First-principles data

CdNi4O8 in R-3m by r2SCAN+U -> volume 11.7 Å³/atom
Cs2RbCeI6 in I4/m, #87 by r2SCAN+U -> ΔE_f -1.76 eV atom⁻¹
LaAuAl in P63/mmc, #194 by DFT (r2SCAN) -> calculated density 8.34 g/cm^3, energy relative to competing phases 30 meV atom⁻¹, atomisation energy per atom 4.44 eV atom⁻¹, N(E_F) 0.54 per eV per atom
Li3CoO3 in P1, #1 by DFT (r2SCAN) -> volume 7.9 Å³/atom
Ca3YGeSi5 in Amm2, #38 by DFT (r2SCAN) -> volume 21.3 Å³/atom
Ho3S4 in I-43d, #220 by DFT (PBE) -> calculated density 7.33 g/cm^3, energy relative to competing phases 85 meV atom⁻¹, N(E_F) 0.63 per eV per atom
Pb2PtI6 in P21/c, no spin by r2SCAN+rVV10 -> volume 36.0 Å³/atom
Cs4Ni3Cr3S8 in Cmm2 by DFT (PBE) -> maximum atomic magnetic moment μ_max 2.89 Bohr magnetons, saturation magnetic polarisation J_s 0.00 T, ferromagnetic stabilization energy relative to the lowest competing magnetic order -185.3 meV per magnetic atom
TiFeH4 in Cmcm, #63 by DFT (r2SCAN) -> maximum atomic magnetic moment μ_max 0.90 Bohr magnetons, saturation magnetic polarisation J_s 0.60 T, magnitude of the spin polarization at the Fermi level 100 %, ferromagnetic stabilization energy relative to the lowest competing magnetic order 19.3 meV per magnetic atom
Sb2Te3 in C2/c, #15 by r2SCAN+D4 -> calculated density 6.58 g/cm^3, energy relative to competing phases 139 meV atom⁻¹, N(E_F) 0.27 per eV per atom; vs experiment: Sb2Te3 (rhombohedral, R-3m): density = 6.5 g/cm³
MgVO2 in R-3m, #166, temperature: 1600 by PET-OMat -> mean linear thermal expansion coefficient from 300 to 1600 K by molecular dynamics with a universal interatomic potential 16.2 ppm/°C, largest minus smallest linear CTE along the crystallographic axes (300 to 1600 K, molecular dynamics with a foundation potential) 4.4 ppm/°C
AgMnO2 in I-42d by r2SCAN+U -> calculated smallest direct band-gap energy E_g,dir 1.18 eV